Computed values

Task: estimate the PET-OMat-S (machine-learned potential) result for Pb2 S1 Sn1 Te2 (No. 164).
Answer: elastic stiffness c44 35.63 GPa, Poisson's ratio (Voigt–Reuss–Hill average) 0.285, polycrystalline longitudinal sound velocity 3.118 km/s, polycrystalline shear wave velocity 1.709 km/s and Debye temperature derived from elastic moduli 179.3 K